Calculated properties

At the r2SCAN+rVV10 level, polar orthorhombic ZrO2 (space group 29) with cation-site Al at 12.5% and compensating O vacancies on 3.12% of the O sublattice (+2% biaxial strain relative to the polar phase's (001) plane, lowest-energy orientation for this phase, one Zr28Al4O62 SQS cell) (remark: not checked against measurements; the best-oriented polar phase is strongly distorted) shows an energy difference with respect to the film in the monoclinic phase of 25.3 meV per formula unit.

According to LDA, tetragonal (P42/nmc) ZrO2 with La on 12.5% of the cation sites and compensating vacancies on 3.12% of the O sites (clamped to the polar phase's (111) plane at +2% biaxial strain, in its own lowest orientation, one quasi-random Zr28La4O62 cell) (remark: the same calculation in r2SCAN+rVV10 missed its lab check; the tetragonal cell is distorted, and is tetragonal only on average) has an energy difference with respect to the film in the monoclinic phase of -73.8 meV per formula unit.

According to PBEsol, antipolar orthorhombic (Pbca) ZrO2 with Gd on 12.5% of the cation sites and compensating vacancies on 3.12% of the O sites (clamped to the polar phase's (001) plane at -2% biaxial strain, in its own lowest orientation, one quasi-random Zr28Gd4O62 cell) (remark: not checked against measurements) has an energy difference with respect to the film in the monoclinic phase of -15.7 meV per formula unit.

At the r2SCAN+rVV10 level, La-doped antipolar orthorhombic Pbca ZrO2 with 6.25% La on the cation sites and 1.56% charge-compensating O vacancies on the O sites (+3% biaxial strain relative to the polar phase's (111) plane, lowest-energy orientation for this phase, one Zr30La2O63 SQS cell) (remark: not checked against measurements) shows an energy difference with respect to the film in the monoclinic phase of 25.0 meV per formula unit.

According to r2SCAN+rVV10, polar orthorhombic (Pca21) ZrO2 with Ga on 12.5% of the cation sites and compensating vacancies on 3.12% of the O sites (clamped to the polar phase's (001) plane at +2% biaxial strain, in its own lowest orientation, one quasi-random Zr28Ga4O62 cell) (remark: not checked against measurements; the best-oriented polar phase is strongly distorted) has an energy difference with respect to the film in the monoclinic phase of 15.9 meV per formula unit.